Simulation summary

Formula, Space group, Method, Electron band mass [m0]
magnesium zinc oxide (Mg5Zn2O7), "Immm, no. 71", r2SCAN meta-GGA, 0.35